Simulation summary

KAmSe2 [R-3m, #166] was studied in r2SCAN+rVV10, where its orbital-resolved DOS at EF for Am 6d (eV⁻¹ per Am atom) equals 0.065, its orbital-resolved DOS at EF for Am 5f (eV⁻¹ per Am atom) equals 1.81 and its orbital-resolved DOS at EF for Se 4p (eV⁻¹ per Se atom) equals 0.30.

TiFePd4 [Cmmm, #65] was studied in r2SCAN meta-GGA, where its orbital-resolved DOS at EF for Ti 3d (eV⁻¹ per Ti atom) equals 0.87, its orbital-resolved DOS at EF for Fe 3d (eV⁻¹ per Fe atom) equals 0.74 and its orbital-resolved DOS at EF for Pd 4d (eV⁻¹ per Pd atom) equals 0.25.

CaIrZn11 [C2/m, #12] was studied in r2SCAN meta-GGA, where its orbital-resolved DOS at EF for Ca 3d (eV⁻¹ per Ca atom) equals 0.75, its orbital-resolved DOS at EF for Ir 5d (eV⁻¹ per Ir atom) equals 0.57 and its orbital-resolved DOS at EF for Zn 3d (eV⁻¹ per Zn atom) equals 0.009.

CaIr2B2 [Fddd] was studied in r2SCAN meta-GGA, where its orbital-resolved DOS at EF for Ca 3d (eV⁻¹ per Ca atom) equals 0.11, its orbital-resolved DOS at EF for Ir 5d (eV⁻¹ per Ir atom) equals 0.15 and its orbital-resolved DOS at EF for B 2p (eV⁻¹ per B atom) equals 0.11.

Within r2SCAN+rVV10, SrCa3Ni2 [C2/m] is found to have an orbital-resolved DOS at EF for Sr 4d (eV⁻¹ per Sr atom) of 0.51, an orbital-resolved DOS at EF for Ca 3d (eV⁻¹ per Ca atom) of 0.37 and an orbital-resolved DOS at EF for Ni 3d (eV⁻¹ per Ni atom) of 0.57.

LaCo9Si4 [I4/mcm, #140] was studied in r2SCAN meta-GGA, where its orbital-resolved DOS at EF for La 5d (eV⁻¹ per La atom) equals 0.36, its orbital-resolved DOS at EF for La 4f (eV⁻¹ per La atom) equals 0.034, its orbital-resolved DOS at EF for Co 3d (eV⁻¹ per Co atom) equals 0.40 and its orbital-resolved DOS at EF for Si 3p (eV⁻¹ per Si atom) equals 0.23.

CuAu7Al2 [I4/mmm, #139] was studied in r2SCAN meta-GGA, where its orbital-resolved DOS at EF for Cu 3d (eV⁻¹ per Cu atom) equals 0.11, its orbital-resolved DOS at EF for Au 5d (eV⁻¹ per Au atom) equals 0.090 and its orbital-resolved DOS at EF for Al 3p (eV⁻¹ per Al atom) equals 0.46.

NaCuSbTe3 [P21/m, #11] was studied in r2SCAN+rVV10, where its orbital-resolved DOS at EF for Cu 3d (eV⁻¹ per Cu atom) equals 0.27, its orbital-resolved DOS at EF for Sb 5s (eV⁻¹ per Sb atom) equals 0.22, its orbital-resolved DOS at EF for Sb 5p (eV⁻¹ per Sb atom) equals 0.045, its orbital-resolved DOS at EF for Te 5s (eV⁻¹ per Te atom) equals 0.005 and its orbital-resolved DOS at EF for Te 5p (eV⁻¹ per Te atom) equals 0.58.